Calculated properties

rhombohedral LaZnSbS in No. 166, Hf(La) center, 1 out of 8 | r2SCAN+SOC (remark: doubtful: it includes the strain energy of another functional's geometry) | ΔE_sub 2.87 eV